First-principles data

crystal & symmetry & theory & result \\
\hline
AlNb3O6 (aluminum niobium oxide) & P6322 & DFT-r2SCAN & high-frequency dielectric constant 8.87; min ω_opt(Γ) 93 cm⁻¹; maximum zone-center phonon frequency with LO-TO splitting 749 cm⁻¹ \\
tungsten sulfide selenide (WSeS) & P31m & DFT-r2SCAN & high-frequency dielectric constant 13.87 \\
Dy2Al2TeSe5 & Amm2 & DFT-r2SCAN & high-frequency dielectric constant 9.42 \\
RbTe2O6 & C2/m & DFT-r2SCAN & high-frequency dielectric constant 4.35; min ω_opt(Γ) 44 cm⁻¹; maximum zone-center phonon frequency with LO-TO splitting 819 cm⁻¹ \\
Zr7TiNb8O24N8 & P1 & DFT-HSE06 & high-frequency dielectric constant 6.35; min ω_opt(Γ) 96 cm⁻¹; maximum zone-center phonon frequency with LO-TO splitting 831 cm⁻¹ \\
Na5Cu3Ti4O12 & C2/m & r²SCAN+U & high-frequency dielectric constant 4.76; min ω_opt(Γ) 68 cm⁻¹; maximum zone-center phonon frequency with LO-TO splitting 773 cm⁻¹; ω_min of the polar optical modes 208 cm⁻¹; birefringence Δn at zero frequency 1.94 \\
Mg3CdZn4Si6As12S2 & P1 & r²SCANh & high-frequency dielectric constant 8.49; min ω_opt(Γ) 53 cm⁻¹; maximum zone-center phonon frequency with LO-TO splitting 420 cm⁻¹ \\
La2Ta3O8S2 & Pnnm & DFT-r2SCAN & high-frequency dielectric constant 5.72; min ω_opt(Γ) 57 cm⁻¹; maximum zone-center phonon frequency with LO-TO splitting 932 cm⁻¹; ω_min of the polar optical modes 81 cm⁻¹; birefringence Δn at zero frequency 1.27 \\
BaSr3Mn4O12 (barium strontium manganese oxide) & Im-3m & PBEsol+U, on the structure from r²SCAN+U & high-frequency dielectric constant 12.13 \\
Ba2Zr7O16 (barium zirconium oxide) & R-3 & DFT-r2SCAN & high-frequency dielectric constant 4.60; min ω_opt(Γ) 96 cm⁻¹; maximum zone-center phonon frequency with LO-TO splitting 758 cm⁻¹; mean polar phonon frequency 250 cm⁻¹ \\
Li2Ti3Pt2AuAl3 & Imm2 & B3LYP & high-frequency dielectric constant 19.30; min ω_opt(Γ) 91 cm⁻¹; maximum zone-center phonon frequency with LO-TO splitting 439 cm⁻¹ \\
BaY2S4 (barium yttrium sulfide) & Pnma & HSEsol & high-frequency dielectric constant 5.40; min ω_opt(Γ) 51 cm⁻¹; maximum zone-center phonon frequency with LO-TO splitting 353 cm⁻¹ \\
SmAcBe2O5 (samarium actinium beryllium oxide) & Cc & DFT-r2SCAN & high-frequency dielectric constant 4.03; min ω_opt(Γ) 56 cm⁻¹; maximum zone-center phonon frequency with LO-TO splitting 926 cm⁻¹; mean polar phonon frequency 103 cm⁻¹ \\
Si6AsH3 & Cmc21 & HSEsol & high-frequency dielectric constant 8.79; min ω_opt(Γ) 67 cm⁻¹; maximum zone-center phonon frequency with LO-TO splitting 2271 cm⁻¹ \\
ordered InAs0.75P0.25 & Pmm2 & DFT-r2SCAN & high-frequency dielectric constant 12.07 \\
Pb3Mo2O9 (lead molybdenum oxide) & R-3m & r²SCANh & high-frequency dielectric constant 6.82; min ω_opt(Γ) -199 cm⁻¹; maximum zone-center phonon frequency with LO-TO splitting 870 cm⁻¹ \\
Cu2Ti2GeO8 & C2/m & HSE06, on the structure from r²SCAN+U & high-frequency dielectric constant 4.59 \\
Na3Li2Cu3Ti4O12 & C2/m & r²SCAN+U & high-frequency dielectric constant 4.95; min ω_opt(Γ) 72 cm⁻¹; maximum zone-center phonon frequency with LO-TO splitting 774 cm⁻¹; ω_min of the polar optical modes 141 cm⁻¹; birefringence Δn at zero frequency 2.48 \\
Cu2Ti3Nb2O12 (copper titanium niobium oxide) & C2 & DFT-HSE06 & high-frequency dielectric constant 4.87; min ω_opt(Γ) 31 cm⁻¹; maximum zone-center phonon frequency with LO-TO splitting 940 cm⁻¹ \\
PrLuTeO6 & I4 & r²SCAN0 & high-frequency dielectric constant 2.93; min ω_opt(Γ) 44 cm⁻¹; maximum zone-center phonon frequency with LO-TO splitting 791 cm⁻¹ \\
ordered Sc0.125Al0.875N & Pm & DFT-r2SCAN & high-frequency dielectric constant 4.58; min ω_opt(Γ) 133 cm⁻¹; maximum zone-center phonon frequency with LO-TO splitting 884 cm⁻¹ \\
Mg2TaCu3As4 & P-42m & HSEsol & high-frequency dielectric constant 8.99; min ω_opt(Γ) 72 cm⁻¹; maximum zone-center phonon frequency with LO-TO splitting 316 cm⁻¹ \\
BeS2 (beryllium sulfide) & Pa-3 & DFT-HSE06 & high-frequency dielectric constant 7.71; min ω_opt(Γ) 189 cm⁻¹; maximum zone-center phonon frequency with LO-TO splitting 542 cm⁻¹ \\
Li2ZnAl2(CN2)5 & C222 & B3LYP & high-frequency dielectric constant 2.85; min ω_opt(Γ) 29 cm⁻¹; maximum zone-center phonon frequency with LO-TO splitting 2312 cm⁻¹ \\